Calculations on cubic GaSe (gallium selenide) (space group Fm-3m) with AM05 yield a computed electronic band gap of 0.0 eV. When GaSe (phase not stated) is measured, the band gap is 2.05 eV (298 K).
With hybrid DFT (HSE06), we obtain for β-potassium borohydride (001) (6.5 Å slab) a computed electronic band gap of 6.9 eV.
Calculations on a (001) slab of cubic CsBH₄ (cesium borohydride) (space group F-43m) (14.4 Å slab) with GW (G0W0 from r2SCAN) (remark: doubtful) yield a computed electronic band gap of 8.9 eV.
Calculations on rhombohedral Ba₂RhNi₂ (10-10) (space group R-3m) (3.7 Å slab) with HISS yield a computed electronic band gap of 0.0 eV.